Computed values

When orthorhombic ZrTaN₂ (Pmma) is calculated with DFT (PBEsol), the bulk modulus is 309 GPa. When tetragonal BaScGeF (P4/nmm) is calculated with DFT (r2SCAN), the bulk modulus is 43 GPa. We ran DFT (r2SCAN) on CoGe (P6/mmm) and found that its bulk modulus is 178 GPa. When orthorhombic C₁₀H₄F₂O₂Te (Pnma) is calculated with r2SCAN+D3(BJ), the bulk modulus is 11 GPa. When IrTl2BiO8 (Cmmm) is calculated with SevenNet-l3i5 (machine-learned potential), the bulk modulus is 94 GPa. When Nb (Fd-3m) is calculated with DFT (r2SCAN), the bulk modulus is 176 GPa. When Nb (Im-3m) is measured, the bulk modulus is 175.7 GPa (isothermal, diamond anvil cell XRD). When trigonal CaCd₂AsSb (P3m1) (on the lattice of CaMg2AsSb) is calculated with PET-OMat-S (machine-learned potential), the bulk modulus is 48 GPa. When Si5Ge6C (Pm) is calculated with PET-OMAD-S (machine-learned potential), the bulk modulus is 83 GPa. We ran PET-OMat-S (machine-learned potential) on tetragonal Mg₂Ir₄InGe₃ (P-4m2) and found that its bulk modulus is 133 GPa. We ran DFT (PBEsol) on Hg2Tl4SeTe (P2/m) and found that its bulk modulus is 23 GPa. When tetragonal Mg₄LaGe₃ (P4/mmm) is calculated with DFT (r2SCAN), the bulk modulus is 61 GPa. We ran DFT (PBEsol) on orthorhombic TaNiSi₂ (Cmcm) (on the lattice of ZrNiSi2) and found that its bulk modulus is 135 GPa. We ran DFT (PBEsol) on cubic trinickel silicide (Ni₃Si) (Pm-3m) and found that its bulk modulus is 241 GPa. We ran PET-OMat-S (machine-learned potential) on rhombohedral CaTlInPbI₆ (R3) and found that its bulk modulus is 15 GPa. When monoclinic Pd₈Cu₃ (C2/m) is calculated with EAM (force field), the bulk modulus is 177 GPa. We ran SevenNet-l3i5 (machine-learned potential) on tetragonal NiAgAl₄ (P4/mmm) and found that its bulk modulus is 92 GPa. We ran DFT (r2SCAN) on CrAl (Pm-3m) (remark: not the ground state) and found that its bulk modulus is 128 GPa. When monoclinic bismuth niobate (BiNbO₄) (P2/c) is calculated with DFT (PBEsol), the bulk modulus is 137 GPa. When monoclinic Sc₂Zr₂Se₃S₃ (Pm) is calculated with DFT (r2SCAN), the bulk modulus is 48 GPa. When tetragonal CaNiGa₆ (P4/mmm) is calculated with hybrid DFT (HSE06), the bulk modulus is 74 GPa. When triclinic Ca₁₀N₄SeS₃ (P1) is calculated with DFT (r2SCAN), the bulk modulus is 64 GPa. We ran DFT (PBEsol) on monoclinic Al₂SSeTe (Cm) and found that its bulk modulus is 29 GPa. When monoclinic Ni₅Co₂Ag₄ (Cm) is calculated with MACE-MPA-0 (machine-learned potential), the bulk modulus is 130 GPa. When tetragonal SrPO₃ (I4/mmm) is calculated with DFT (PBEsol), the bulk modulus is 176 GPa. We ran PET-OMat-S (machine-learned potential) on triclinic In₄BiAs₂ (P1) and found that its bulk modulus is 30 GPa. We ran PET-OMAD-S (machine-learned potential) on monoclinic MgHg₂Zn₃S₆ (Cm) and found that its bulk modulus is 65 GPa. We ran PET-OMat-S (machine-learned potential) on monoclinic ordered Sr₁.₅Ca₁.₅Zn (P2/m) and found that its bulk modulus is 18 GPa. We ran PET-OMat-S (machine-learned potential) on AgCu8 (I4/mmm) and found that its bulk modulus is 134 GPa. We ran MACE-MPA-0 (machine-learned potential) on monoclinic SrH₄O₂Br₂ (C2/m) (remark: doubtful: it relaxed to a cell whose proportions differ from the given one's by over 8%) and found that its bulk modulus is 17 GPa. When double perovskite cesium sodium scandium chloride is calculated with PET-OMat-S (machine-learned potential), the bulk modulus is 18 GPa. We ran DFT (PBEsol) on trigonal AuAg₂InSn₄ (P-3m1) and found that its bulk modulus is 70 GPa. We ran DFT (PBEsol) on tetragonal Hf₂CoIr₂NiAl₂ (P-4m2) and found that its bulk modulus is 204 GPa.